{"compound": "MnIn24Si11S36", "space_group": "P1", "method": "r2SCAN+rVV10", "remark": "the magnetic order is undecided", "magnetic moment [μB per atom]": 0.07}
{"compound": "Sc5O2", "space_group": "No. 166", "method": "r²SCAN", "remark": "the magnetic order is undecided", "magnetic moment [μB per atom]": 0.25}